DFT results

a-InGaZnO₄, nearest metal to an H on metal at an O vacancy holding one H (charge -1; with two electrons trapped on metals); LAK ΔSCF on r2SCAN geometries (remark: not checked against measurements; a learned potential made the glass; without the cell's charged background, about 0.2 eV higher per unit of positive charge; most sites may ionize in a larger cell; some sites include a lasting rearrangement of the glass; most sites are probably less stable than at charge +1); In 3d BE shift vs. the defect-free film's In mean (average of 16 In sites) -0.18 eV; lower end of the range of In 3d binding-energy shifts ΔE_b at 16 In sites (zero at the In mean of the film without defects) -0.66 eV; XPS binding-energy shift of In 3d from the indium average in the defect-free film (highest value among 16 sites where the probed atom is In) 0.34 eV; In 3d XPS binding energy shift from the indium average of the defect-free film, mean of the 7 sites coordinated to 4 O and 1 H -0.14 eV; In 3d XPS binding energy shift from the indium average of the defect-free film, mean of the 7 sites coordinated to 5 O and 1 H -0.27 eV
non-crystalline In–Ga–Zn oxide with [In]:[Ga]:[Zn] = 1:2:1, In atom (with a share of the trapped electrons; neighbours O at 2.08, 2.17, 2.29 and 2.38 Å; nearest metal Ga at 2.71 Å; 4.93 Å from the defect) at interstitial H (charge -1; as a hydroxyl; nearest metals Ga at 2.4 Å, Ga at 2.5 Å, In at 3.1 Å, Ga at 3.3 Å and Ga at 3.3 Å); LAK ΔSCF on r2SCAN geometries (remark: not checked against measurements; a learned potential made the glass; metals trap two of the electrons, and in HSE06 such forms are almost never as stable as charge +1; includes a lasting rearrangement of the glass; without the cell's charged background, about 0.2 eV higher per unit of positive charge); In 3d core-level binding energy shift relative to the In average in the defect-free film -0.29 eV
non-crystalline In–Ga–Zn oxide with [In]:[Ga]:[Zn] = 2:1:3, In atom (with a share of the trapped electrons; neighbours O at 2.21, 2.22, 2.23, 2.27 and 2.46 Å; nearest metal Ga at 3.02 Å; 5.73 Å from the defect) at an O vacancy holding one H (charge -1; as H on metal; the missing O was bonded to 2 In and 2 Zn; nearest metals Zn at 1.8 Å, Zn at 1.9 Å, In at 2.4 Å, In at 3.1 Å and Zn at 3.5 Å); HSE06 ΔSCF on r2SCAN geometries (remark: not checked against measurements; a learned potential made the glass; the structure isn't a minimum in HSE06; it may ionize in a larger cell; metals trap two of the electrons, and in HSE06 such forms are almost never as stable as charge +1; without the cell's charged background, about 0.2 eV higher per unit of positive charge); In 3d core-level binding energy shift relative to the In average in the defect-free film -0.52 eV
amorphous In-Ga-Zn oxide (In:Ga:Zn = 5:1:6), In atom (with a share of the trapped electrons; neighbours O at 2.14, 2.15 and 2.20 Å; nearest metal Ga at 2.77 Å; 1.7 Å from the defect) at an O vacancy holding one H (charge -1; as H on metal; the missing O was bonded to 2 In and 1 Ga; nearest metals Ga at 1.6 Å, In at 1.7 Å, In at 2.4 Å, Zn at 3.3 Å and Zn at 3.7 Å); LAK ΔSCF on r2SCAN geometries (remark: not checked against measurements; a learned potential made the glass; it may ionize in a larger cell; metals trap two of the electrons, and in HSE06 such forms are almost never as stable as charge +1; without the cell's charged background, about 0.2 eV higher per unit of positive charge); In 3d core-level binding energy shift relative to the In average in the defect-free film -0.41 eV
amorphous oxide of In and Ga in the atomic ratio 3:1, In atom (neighbours O at 2.11, 2.14, 2.15, 2.20, 2.24 and 2.30 Å; nearest metal Ga at 2.96 Å; 3.69 Å from the defect) at interstitial H (charge +1; as a hydroxyl; nearest metals In at 2.7 Å, In at 2.7 Å, In at 2.8 Å, In at 2.9 Å and In at 3.0 Å); HSE06 ΔSCF on r2SCAN geometries (remark: not checked against measurements; a learned potential made the glass; includes a lasting rearrangement of the glass; without the cell's charged background, about 0.2 eV higher per unit of positive charge); In 3d core-level binding energy shift relative to the In average in the defect-free film -0.22 eV
non-crystalline In–Ga–Zn oxide with [In]:[Ga]:[Zn] = 2:1:2, In atom (neighbours O at 2.03, 2.06, 2.11, 2.24 and 2.46 Å; nearest metal Zn at 3.08 Å), melt-quench model no. 6, without defects; r2SCAN ΔSCF (remark: not checked against measurements; a learned potential made the glass); In 3d core-level binding energy shift relative to the In average in the defect-free film 0.21 eV
non-crystalline In–Ga–Zn oxide with [In]:[Ga]:[Zn] = 3:1:1, In atom (neighbours O at 2.12, 2.17, 2.17, 2.21 and 2.36 Å; H at 1.92 Å; nearest metal In at 3.14 Å; 1.92 Å from the defect) at an O vacancy holding one H (charge +1; as H on metal; the missing O was bonded to 3 In and 1 Zn; nearest metals In at 2.1 Å, In at 2.2 Å, Zn at 2.6 Å, In at 2.7 Å and Zn at 2.9 Å); HSE06 ΔSCF on r2SCAN geometries (remark: not checked against measurements; a learned potential made the glass; without the cell's charged background, about 0.2 eV higher per unit of positive charge); In 3d core-level binding energy shift relative to the In average in the defect-free film 0.08 eV
amorphous oxide of In and Zn in the atomic ratio 2:1, In atom (with a share of the trapped electrons; neighbours O at 2.11, 2.16, 2.23 and 2.54 Å; nearest metal In at 2.87 Å; 1.7 Å from the defect) at an O vacancy (charge 0; the missing O was bonded to 3 In; nearest metals In at 1.7 Å, In at 2.1 Å, In at 3.4 Å, In at 3.6 Å and In at 3.8 Å); HSE06 ΔSCF on r2SCAN geometries (remark: not checked against measurements; a learned potential made the glass; it may ionize in a larger cell); In 3d core-level binding energy shift relative to the In average in the defect-free film -0.59 eV
non-crystalline In–Ga–Zn oxide with [In]:[Ga]:[Zn] = 2:3:1, In atom (with a share of the trapped electrons; neighbours O at 2.08, 2.22, 2.25 and 2.56 Å; nearest metal Ga at 2.68 Å; 5.34 Å from the defect) at interstitial H (charge -1; as a hydroxyl; nearest metals Ga at 2.6 Å, Ga at 2.6 Å, Ga at 2.8 Å, Ga at 3.4 Å and Zn at 3.4 Å); r2SCAN ΔSCF (remark: not checked against measurements; a learned potential made the glass; it may ionize in a larger cell; metals trap two of the electrons, and in HSE06 such forms are almost never as stable as charge +1; without the cell's charged background, about 0.2 eV higher per unit of positive charge); In 3d core-level binding energy shift relative to the In average in the defect-free film -0.77 eV
non-crystalline In–Ga–Zn oxide with [In]:[Ga]:[Zn] = 4:2:3, In atom (with a share of the trapped electrons; neighbours O at 2.13, 2.23, 2.25 and 2.27 Å; nearest metal Zn at 2.78 Å; 1.54 Å from the defect) at an O vacancy with one H 2.2 Å away (charge -1; as H on metal; the missing O was bonded to 2 In and 2 Ga; the metals nearest to the vacant site are In at 1.5 Å, Zn at 1.7 Å, In at 2.3 Å, Ga at 2.8 Å and Ga at 3.7 Å); HSE06 ΔSCF on r2SCAN geometries (remark: not checked against measurements; a learned potential made the glass; metals trap two of the electrons, and in HSE06 such forms are almost never as stable as charge +1; without the cell's charged background, about 0.2 eV higher per unit of positive charge); In 3d core-level binding energy shift relative to the In average in the defect-free film 0.07 eV
amorphous oxide of In and Zn in the atomic ratio 1:5, metal with a share of the trapped electrons at an O vacancy holding one H (charge -1; with two electrons trapped on metals); HSE06 ΔSCF on r2SCAN geometries (remark: not checked against measurements; a learned potential made the glass; without the cell's charged background, about 0.2 eV higher per unit of positive charge; most sites may ionize in a larger cell; some sites include a lasting rearrangement of the glass; most sites are probably less stable than at charge +1); In 3d BE shift vs. the defect-free film's In mean (average of 10 In sites) -0.59 eV; lower end of the range of In 3d binding-energy shifts ΔE_b at 10 In sites (zero at the In mean of the film without defects) -0.84 eV; XPS binding-energy shift of In 3d from the indium average in the defect-free film (highest value among 10 sites where the probed atom is In) -0.26 eV; Zn 2p BE shift vs. the defect-free film's Zn mean (average of 22 Zn sites) 0.10 eV; lower end of the range of Zn 2p binding-energy shifts ΔE_b at 22 Zn sites (zero at the Zn mean of the film without defects) -0.54 eV; XPS binding-energy shift of Zn 2p from the zinc average in the defect-free film (highest value among 22 sites where the probed atom is Zn) 0.75 eV
amorphous In-Ga-Zn oxide (In:Ga:Zn = 1:3:2), In atom (with a share of the trapped electrons; neighbours O at 2.10, 2.21, 2.23 and 2.56 Å; nearest metal Zn at 2.57 Å; 2.73 Å from the defect) at interstitial H (charge -1; as a hydroxyl; nearest metals Zn at 2.4 Å, Zn at 2.4 Å, Zn at 2.4 Å, Ga at 2.6 Å and In at 2.7 Å); r2SCAN ΔSCF (remark: not checked against measurements; a learned potential made the glass; metals trap two of the electrons, and in HSE06 such forms are almost never as stable as charge +1; includes a lasting rearrangement of the glass; without the cell's charged background, about 0.2 eV higher per unit of positive charge); In 3d core-level binding energy shift relative to the In average in the defect-free film -0.83 eV
non-crystalline In–Ga–Zn oxide with [In]:[Ga]:[Zn] = 5:1:3, In atom (neighbours O at 2.04, 2.07, 2.08, 2.29 and 2.35 Å; nearest metal Zn at 3.09 Å; 2.56 Å from the defect) at an O vacancy (charge +2; the missing O was bonded to 2 In and 2 Zn; nearest metals In at 2.1 Å, Zn at 2.4 Å, In at 2.6 Å, Zn at 2.8 Å and Zn at 2.8 Å); r2SCAN ΔSCF (remark: not checked against measurements; a learned potential made the glass; includes a lasting rearrangement of the glass; without the cell's charged background, about 0.2 eV higher per unit of positive charge); In 3d core-level binding energy shift relative to the In average in the defect-free film -0.07 eV
amorphous In-Ga-Zn oxide (In:Ga:Zn = 1:4:1), In atom (neighbours O at 2.02, 2.06, 2.07 and 2.08 Å; nearest metal Ga at 3.32 Å), defect-free, quenched sample 6; r2SCAN ΔSCF (remark: not checked against measurements; a learned potential made the glass); In 3d core-level binding energy shift relative to the In average in the defect-free film 0.23 eV
a-In₂O₃, In atom (neighbours O at 2.01, 2.10, 2.15, 2.22 and 2.51 Å; nearest metal In at 3.15 Å; 2.44 Å from the defect) at an O vacancy (charge +2; the missing O was bonded to 3 In; nearest metals In at 2.1 Å, In at 2.2 Å, In at 2.4 Å, In at 2.8 Å and In at 3.3 Å); LAK ΔSCF on r2SCAN geometries (remark: not checked against measurements; a learned potential made the glass; without the cell's charged background, about 0.2 eV higher per unit of positive charge); In 3d core-level binding energy shift relative to the In average in the defect-free film 0.60 eV
non-crystalline In–Ga–Zn oxide with [In]:[Ga]:[Zn] = 3:1:2, In atom (with a share of the trapped electrons; neighbours O at 2.10, 2.20, 2.33 and 2.42 Å; nearest metal In at 2.78 Å; 1.88 Å from the defect) at an O vacancy (charge 0; the missing O was bonded to 3 In and 1 Ga; nearest metals In at 1.9 Å, In at 2.1 Å, In at 2.3 Å, Ga at 2.9 Å and Zn at 3.3 Å); r2SCAN ΔSCF (remark: not checked against measurements; a learned potential made the glass); In 3d core-level binding energy shift relative to the In average in the defect-free film -0.25 eV
amorphous Al₂O₃ film on amorphous InGaZnO₄, In atom (bonded to 4 O at 2.07 to 2.31 Å and 1 S at 2.46 Å; bonded to the added S; 1.2 Å into the amorphous InGaZnO4 from the interface) at an O vacancy with added S (charge 0; 0.3 Å into the amorphous Al2O3 from the interface) in a stack; r2SCAN ΔSCF on HSE06 geometries (remark: atoms' shifts narrowly missed their lab check; one small model of the interface; includes a wider rearrangement of the stack); In 3d binding energy shift relative to the average inside the defect-free amorphous InGaZnO₄ 0.51 eV
amorphous In-Zn oxide (In:Zn = 1:2), In atom (with a share of the trapped electrons; neighbours O at 2.13, 2.25 and 2.27 Å; nearest metal Zn at 3.07 Å; 2.42 Å from the defect) at interstitial H (charge -1; as a hydroxyl; nearest metals In at 2.4 Å, Zn at 2.5 Å, Zn at 2.5 Å, In at 2.6 Å and Zn at 3.4 Å); HSE06 ΔSCF on r2SCAN geometries (remark: not checked against measurements; a learned potential made the glass; it may ionize in a larger cell; metals trap two of the electrons, and in HSE06 such forms are almost never as stable as charge +1; without the cell's charged background, about 0.2 eV higher per unit of positive charge); In 3d core-level binding energy shift relative to the In average in the defect-free film -0.44 eV
amorphous In-Ga-Zn oxide (In:Ga:Zn = 3:2:1), In atom (neighbours O at 2.05, 2.11, 2.11, 2.13 and 2.28 Å; nearest metal Ga at 2.84 Å; 2.27 Å from the defect) at an O vacancy (charge +2; the missing O was bonded to 1 In, 2 Ga and 1 Zn; nearest metals In at 2.3 Å, Ga at 2.3 Å, Ga at 2.4 Å, Zn at 2.9 Å and Ga at 3.0 Å); LAK ΔSCF on r2SCAN geometries (remark: not checked against measurements; a learned potential made the glass; without the cell's charged background, about 0.2 eV higher per unit of positive charge); In 3d core-level binding energy shift relative to the In average in the defect-free film 0.49 eV
amorphous oxide of In and Ga in the atomic ratio 1:2, In atom (neighbours O at 2.09, 2.11, 2.16, 2.20, 2.22 and 2.26 Å; nearest metal Ga at 3.07 Å), melt-quench model no. 6, without defects; HSE06 ΔSCF on r2SCAN geometries (remark: not checked against measurements; a learned potential made the glass); In 3d core-level binding energy shift relative to the In average in the defect-free film -0.04 eV